First-principles data

With r2SCAN, we obtain for Pt₂Y₆C (P2₁/c) an EFG tensor eigenvalue V_zz for C of -0.39 ×10²¹ V/m² and a quadrupole asymmetry parameter for carbon of 0.55.
Calculations on Ag2ZnSn (P4/mmm) with r2SCAN yield an EFG tensor eigenvalue V_zz for Ag of 2.19 ×10²¹ V/m², a quadrupole asymmetry parameter for silver of 0.00, an EFG tensor eigenvalue V_zz for Zn of -1.67 ×10²¹ V/m², a quadrupole asymmetry parameter for zinc of 0.00, a Zn NQCC (absolute value) of 4.93 MHz and a highest nuclear quadrupole resonance frequency of zinc of 1.48 MHz.
Calculations on InTl₂KF₆ (I4/m) with r2SCAN yield an EFG tensor eigenvalue V_zz for K of -0.032 ×10²¹ V/m², a quadrupole asymmetry parameter for potassium of 0.00, a K NQCC (absolute value) of 0.047 MHz, a highest nuclear quadrupole resonance frequency of potassium of 0.024 MHz, an EFG tensor eigenvalue V_zz for Tl of -9.17 ×10²¹ V/m² and a quadrupole asymmetry parameter for thallium of 0.00.
Calculations on GaPd₂La (Pnma) with r2SCAN yield an EFG tensor eigenvalue V_zz for La of 5.99 ×10²¹ V/m², a quadrupole asymmetry parameter for lanthanum of 0.42, a La NQCC (absolute value) of 29.8 MHz, a highest nuclear quadrupole resonance frequency of lanthanum of 6.27 MHz, an EFG tensor eigenvalue V_zz for Pd of -8.38 ×10²¹ V/m² and a quadrupole asymmetry parameter for palladium of 0.92.
With r2SCAN, we obtain for AlTi₄Ge₇ (I4̄m2) an EFG tensor eigenvalue V_zz for Al of -0.98 ×10²¹ V/m², a quadrupole asymmetry parameter for aluminum of 0.00, an Al NQCC (absolute value) of 3.48 MHz and a highest nuclear quadrupole resonance frequency of aluminum of 1.04 MHz.
Calculations on MnKBr₄ (P1̄) with r²SCAN+U+rVV10 yield an EFG tensor eigenvalue V_zz for K of -1.19 ×10²¹ V/m², a quadrupole asymmetry parameter for potassium of 0.60, a K NQCC (absolute value) of 1.73 MHz, a highest nuclear quadrupole resonance frequency of potassium of 0.915 MHz, an EFG tensor eigenvalue V_zz for Mn of -0.76 ×10²¹ V/m² and a quadrupole asymmetry parameter for manganese of 0.30.
With r2SCAN, we obtain for ZrTiNi4 (F-43m) an EFG tensor eigenvalue V_zz for Zr of 0.00 ×10²¹ V/m², an EFG tensor eigenvalue V_zz for Ti of 0.00 ×10²¹ V/m², an EFG tensor eigenvalue V_zz for Ni of -2.28 ×10²¹ V/m², a quadrupole asymmetry parameter for nickel of 0.00, a Ni NQCC (absolute value) of 8.92 MHz and a highest nuclear quadrupole resonance frequency of nickel of 4.46 MHz.
Calculations on Zr4NS (I41md) with r2SCAN yield an EFG tensor eigenvalue V_zz for N of 0.61 ×10²¹ V/m², a quadrupole asymmetry parameter for nitrogen of 0.63, a N NQCC (absolute value) of 0.300 MHz, a highest nuclear quadrupole resonance frequency of nitrogen of 0.272 MHz, an EFG tensor eigenvalue V_zz for S of -1.43 ×10²¹ V/m² and a quadrupole asymmetry parameter for sulfur of 0.32.
With r2SCAN, we obtain for GaCoFe₂C (C2/m) an EFG tensor eigenvalue V_zz for Fe of -9.84 ×10²¹ V/m², a quadrupole asymmetry parameter for iron of 0.24, an EFG tensor eigenvalue V_zz for Co of -6.46 ×10²¹ V/m², a quadrupole asymmetry parameter for cobalt of 0.58, a Co NQCC (absolute value) of 65.6 MHz and a highest nuclear quadrupole resonance frequency of cobalt of 13.6 MHz.
Calculations on BaSiSe₃ (P2₁/c) with r²SCAN+rVV10 yield an EFG tensor eigenvalue V_zz for Ba of -5.44 ×10²¹ V/m², a quadrupole asymmetry parameter for barium of 0.76, a Ba NQCC (absolute value) of 31.0 MHz, a highest nuclear quadrupole resonance frequency of barium of 17.0 MHz, an EFG tensor eigenvalue V_zz for Si of -3.08 ×10²¹ V/m² and a quadrupole asymmetry parameter for silicon of 0.77.
Calculations on Ba₃SiSe₅ (Pnma) with r²SCAN+rVV10 yield an EFG tensor eigenvalue V_zz for Si of 0.31 ×10²¹ V/m² and a quadrupole asymmetry parameter for silicon of 0.79.
With r²SCAN+rVV10, we obtain for HfSc₂K₂Te₆ (C2/m) an EFG tensor eigenvalue V_zz for K of -1.13 ×10²¹ V/m², a quadrupole asymmetry parameter for potassium of 0.02, a K NQCC (absolute value) of 1.64 MHz, a highest nuclear quadrupole resonance frequency of potassium of 0.822 MHz, an EFG tensor eigenvalue V_zz for Sc of -0.71 ×10²¹ V/m² and a quadrupole asymmetry parameter for scandium of 0.18.
Calculations on CoSc₆P₂ (P6̄2m) with r2SCAN yield an EFG tensor eigenvalue V_zz for Co of 3.90 ×10²¹ V/m², a quadrupole asymmetry parameter for cobalt of 0.00, a Co NQCC (absolute value) of 39.6 MHz, a highest nuclear quadrupole resonance frequency of cobalt of 8.49 MHz, an EFG tensor eigenvalue V_zz for P of -0.09 ×10²¹ V/m² and a quadrupole asymmetry parameter for phosphorus of 0.00.
With r²SCAN+rVV10, we obtain for C₄H₁₂BrP (P6₃mc) an EFG tensor eigenvalue V_zz for P of 0.40 ×10²¹ V/m², a quadrupole asymmetry parameter for phosphorus of 0.00, an EFG tensor eigenvalue V_zz for Br of -1.73 ×10²¹ V/m², a quadrupole asymmetry parameter for bromine of 0.00, a Br NQCC (absolute value) of 12.9 MHz and a highest nuclear quadrupole resonance frequency of bromine of 6.45 MHz.
Calculations on Al₅Rh₂Hf (I4/mmm) with r2SCAN yield an EFG tensor eigenvalue V_zz for Hf of -4.39 ×10²¹ V/m², a quadrupole asymmetry parameter for hafnium of 0.00, a Hf NQCC (absolute value) of 358 MHz, a highest nuclear quadrupole resonance frequency of hafnium of 76.7 MHz, an EFG tensor eigenvalue V_zz for Rh of 1.11 ×10²¹ V/m² and a quadrupole asymmetry parameter for rhodium of 0.00.
Calculations on Al₂GaCu₈ (C2/m) with r2SCAN yield an EFG tensor eigenvalue V_zz for Ga of -1.15 ×10²¹ V/m², a quadrupole asymmetry parameter for gallium of 0.46, a Ga NQCC (absolute value) of 4.77 MHz, a highest nuclear quadrupole resonance frequency of gallium of 2.47 MHz, an EFG tensor eigenvalue V_zz for Al of 0.30 ×10²¹ V/m² and a quadrupole asymmetry parameter for aluminum of 0.60.
With r2SCAN, we obtain for FePd4CuGa2 (P4/mmm) an EFG tensor eigenvalue V_zz for Cu of 1.53 ×10²¹ V/m², a quadrupole asymmetry parameter for copper of 0.00, a Cu NQCC (absolute value) of 8.15 MHz and a highest nuclear quadrupole resonance frequency of copper of 4.07 MHz.
Calculations on Ag2CuGeS4 (Pmn21) with r2SCAN yield an EFG tensor eigenvalue V_zz for Ag of 5.21 ×10²¹ V/m², a quadrupole asymmetry parameter for silver of 0.47, an EFG tensor eigenvalue V_zz for Cu of -1.34 ×10²¹ V/m², a quadrupole asymmetry parameter for copper of 0.33, a Cu NQCC (absolute value) of 7.13 MHz and a highest nuclear quadrupole resonance frequency of copper of 3.63 MHz.
Calculations on Cr₂BiCsO₈ (C2/m) with r2SCAN yield an EFG tensor eigenvalue V_zz for Cs of -9.16 ×10²¹ V/m², a quadrupole asymmetry parameter for cesium of 0.43, a Cs NQCC (absolute value) of 0.759 MHz, a highest nuclear quadrupole resonance frequency of cesium of 0.160 MHz, an EFG tensor eigenvalue V_zz for Bi of 3.90 ×10²¹ V/m² and a quadrupole asymmetry parameter for bismuth of 0.27.
With r2SCAN, we obtain for Sn₂InAuBa (I4mm) an EFG tensor eigenvalue V_zz for Ba of 3.22 ×10²¹ V/m², a quadrupole asymmetry parameter for barium of 0.00, a Ba NQCC (absolute value) of 18.4 MHz, a highest nuclear quadrupole resonance frequency of barium of 9.19 MHz, an EFG tensor eigenvalue V_zz for In of -8.93 ×10²¹ V/m² and a quadrupole asymmetry parameter for indium of 0.00.
Calculations on TiLaGe (I4/mmm) with r2SCAN yield an EFG tensor eigenvalue V_zz for La of 1.58 ×10²¹ V/m², a quadrupole asymmetry parameter for lanthanum of 0.00, a La NQCC (absolute value) of 7.86 MHz, a highest nuclear quadrupole resonance frequency of lanthanum of 1.68 MHz, an EFG tensor eigenvalue V_zz for Ti of 0.91 ×10²¹ V/m² and a quadrupole asymmetry parameter for titanium of 0.39.
With r²SCAN+rVV10, we obtain for Na3Pb2PaTe6 (C2/m) an EFG tensor eigenvalue V_zz for Pb of -2.91 ×10²¹ V/m², a quadrupole asymmetry parameter for lead of 0.15, an EFG tensor eigenvalue V_zz for Pa of 2.29 ×10²¹ V/m² and a quadrupole asymmetry parameter for protactinium of 0.68.
Calculations on CaMo₂O₁₀P₂ (C2/c) with r²SCAN+U yield an EFG tensor eigenvalue V_zz for Ca of 1.27 ×10²¹ V/m², a quadrupole asymmetry parameter for calcium of 0.70, a Ca NQCC (absolute value) of 1.25 MHz, a highest nuclear quadrupole resonance frequency of calcium of 0.254 MHz, an EFG tensor eigenvalue V_zz for P of -1.06 ×10²¹ V/m² and a quadrupole asymmetry parameter for phosphorus of 0.95.
Calculations on IrNi₂ZnO₆ (R3) with r²SCAN+U yield an EFG tensor eigenvalue V_zz for Zn of 4.65 ×10²¹ V/m², a quadrupole asymmetry parameter for zinc of 0.00, a Zn NQCC (absolute value) of 13.7 MHz and a highest nuclear quadrupole resonance frequency of zinc of 4.11 MHz.